Computed values

- 4H polytype of SiC (P6₃mc) with aluminum substituted for 2.78% of its silicon atoms (1.3×10²¹ dopants per cm³), ordered neutral h-site dopants, 4 C neighbors, undoped-host lattice (r2SCAN), site sym. 3m, w/o SOC: r2SCAN (remark: the same calculation in HSE06 missed its lab check; another form is close in energy, and other methods may prefer it) calculated band gap change of the undoped host at the same hole concentration in a jellium background 0.033 eV, m*_opt (undoped host + jellium, same hole concentration) 1.07 mₑ, unscreened plasma energy Ep of the host crystal with the same hole density compensated by jellium instead of dopant ions 1.31 eV
- bulk SiGe (F-43m) in which 3.7% of the silicon sites are occupied by phosphorus (impurity density 8.7×10²⁰ cm⁻³), ordered alloy, periodic dopants in charge state q = 0, undoped lattice parameters from r2SCAN, w/o SOC: TASK on r2SCAN geometries (remark: the same calculation in HSE06 missed its lab check) calculated band-gap change ΔEg for jellium electron doping of the pure host to the same carrier concentration -0.029 eV, optical effective mass m*_opt of the dopant-free host with as many extra electrons and a uniform neutralizing background 0.359 mₑ, unscreened plasma energy ħω_p of the undoped host at the same electron density in jellium 1.82 eV
- 3C-SiC (space group F-43m) doped with 3.0×10²¹ cm⁻³ P occupying 6.25% of the Si sites, neutral dopants arranged periodically, fixed undoped r2SCAN cell, without spin-orbit interaction: HSE06 on r2SCAN geometries (remark: this method missed its lab check) calculated band-gap change ΔEg for jellium electron doping of the pure host to the same carrier concentration -0.108 eV, optical effective mass m*_opt of the dopant-free host with as many extra electrons and a uniform neutralizing background 0.392 mₑ, unscreened plasma energy ħω_p of the undoped host at the same electron density in jellium 3.26 eV
- W-site-doped 2H-WS₂ (P63/mmc) with an atomic ratio V/(W + V) of 2% (3.7×10²⁰ cm⁻³), non-SOC calculation, bulk layered phase, ordered array of charge-neutral dopants, undoped lattice constants from r2SCAN+rVV10: r2SCAN on r2SCAN+rVV10 geometries (remark: the same calculation in HSE06 missed its lab check) calculated band gap change of the undoped host at the same hole concentration in a jellium background 0.005 eV, m*_opt (undoped host + jellium, same hole concentration) 0.713 mₑ, unscreened plasma energy Ep of the host crystal with the same hole density compensated by jellium instead of dopant ions 0.843 eV
- Si (Fd-3m) doped with 1.56 at.% substitutional B (7.7×10²⁰ cm⁻³), neutral dopants arranged periodically, fixed undoped r2SCAN cell, without spin-orbit interaction: HSE06 on r2SCAN geometries (remark: this method missed its lab check) calculated band gap change of the undoped host at the same hole concentration in a jellium background -0.007 eV, m*_opt (undoped host + jellium, same hole concentration) 0.367 mₑ, unscreened plasma energy Ep of the host crystal with the same hole density compensated by jellium instead of dopant ions 1.70 eV
- Si (Fd-3m) with B on 1.85% of the Si sites (9.2×10²⁰ cm⁻³), periodic array of neutral dopants, at the undoped r2SCAN lattice, no spin-orbit coupling: r2SCAN (remark: the same calculation in HSE06 missed its lab check) calculated band gap change of the undoped host at the same hole concentration in a jellium background 0.019 eV, m*_opt (undoped host + jellium, same hole concentration) 0.373 mₑ, unscreened plasma energy Ep of the host crystal with the same hole density compensated by jellium instead of dopant ions 1.84 eV
- Si (Fd-3m) doped with 0.463 at.% substitutional Sb (2.3×10²⁰ cm⁻³), neutral dopants arranged periodically, fixed undoped r2SCAN cell, without spin-orbit interaction: TASK on r2SCAN geometries (remark: the same calculation in HSE06 missed its lab check) calculated band-gap change ΔEg for jellium electron doping of the pure host to the same carrier concentration -0.005 eV, optical effective mass m*_opt of the dopant-free host with as many extra electrons and a uniform neutralizing background 0.294 mₑ, unscreened plasma energy ħω_p of the undoped host at the same electron density in jellium 1.04 eV
- R3m-phase InGaZnO₄ doped on the In site at Hf/(Hf + In) = 11.1 at.% (1.4×10²¹ Hf atoms/cm³), periodically doped crystal, Ga and Zn segregated by layer, neutral dopants in a Cs configuration, cell held at the pristine r2SCAN size and shape, no spin-orbit interaction: HSE06 on r2SCAN geometries (remark: this method missed its lab check; another form is close in energy, and other methods may prefer it) calculated band-gap change ΔEg for jellium electron doping of the pure host to the same carrier concentration -0.130 eV, upward shift of the absorption onset energy (pristine host, same electron density, uniform neutralising background) 1.257 eV, optical effective mass m*_opt of the dopant-free host with as many extra electrons and a uniform neutralizing background 0.443 mₑ, unscreened plasma energy ħω_p of the undoped host at the same electron density in jellium 2.06 eV
- Ge (Fd-3m) doped with 1.85 at.% substitutional In (8.1×10²⁰ cm⁻³), periodically doped with neutral impurities, r2SCAN cell parameters from before doping, excluding SOC, CB edge read at the L point: LAK on r2SCAN geometries (remark: the same calculation in HSE06 missed its lab check) calculated band gap change of the undoped host at the same hole concentration in a jellium background 0.004 eV, blue shift of the absorption edge of the undoped host at the same hole concentration in jellium 0.663 eV, m*_opt (undoped host + jellium, same hole concentration) 0.304 mₑ, unscreened plasma energy Ep of the host crystal with the same hole density compensated by jellium instead of dopant ions 1.92 eV
- InGaZnO₄ (space group R3m) with 6.25% Si substitution on the In sublattice (7.7×10²⁰ cm⁻³), Ga and Zn on separate crystal planes, periodically arranged neutral dopants, cell fixed to the undoped r2SCAN one, spin-orbit interaction omitted: r2SCAN (remark: the same calculation in HSE06 missed its lab check) calculated band-gap change ΔEg for jellium electron doping of the pure host to the same carrier concentration -0.001 eV, upward shift of the absorption onset energy (pristine host, same electron density, uniform neutralising background) 1.007 eV, optical effective mass m*_opt of the dopant-free host with as many extra electrons and a uniform neutralizing background 0.390 mₑ, unscreened plasma energy ħω_p of the undoped host at the same electron density in jellium 1.65 eV
- R3m-phase InGaZnO₄ doped on the Ga site at Nb/(Nb + Ga) = 11.1 at.% (1.4×10²¹ Nb atoms/cm³), periodically doped crystal, Ga and Zn segregated by layer, neutral dopants in a Cs configuration, cell held at the pristine r2SCAN size and shape, no spin-orbit interaction: r2SCAN (remark: the same calculation in HSE06 missed its lab check; another form is close in energy, and other methods may prefer it) calculated band-gap change ΔEg for jellium electron doping of the pure host to the same carrier concentration -0.002 eV, upward shift of the absorption onset energy (pristine host, same electron density, uniform neutralising background) 1.354 eV, optical effective mass m*_opt of the dopant-free host with as many extra electrons and a uniform neutralizing background 0.465 mₑ, unscreened plasma energy ħω_p of the undoped host at the same electron density in jellium 2.01 eV
- InP (F-43m) with a substitutional carbon concentration of 1.2×10²¹ cm⁻³ (6.25% of the phosphorus sublattice), ordered doping with neutral centers, lattice parameters constrained to undoped r2SCAN+rVV10 values, excluding spin-orbit coupling: r2SCAN (remark: the same calculation in HSE06 missed its lab check) calculated band gap change of the undoped host at the same hole concentration in a jellium background 0.024 eV, blue shift of the absorption edge of the undoped host at the same hole concentration in jellium 0.541 eV, m*_opt (undoped host + jellium, same hole concentration) 0.547 mₑ, unscreened plasma energy Ep of the host crystal with the same hole density compensated by jellium instead of dopant ions 1.76 eV